DFT results

Calculations on CoMn2VO6 [R3, No. 146] with SevenNet-0 (machine-learned potential) yield a minimum optical phonon frequency ω_min at the Γ point (imaginary modes negative) of 102.1 cm⁻¹.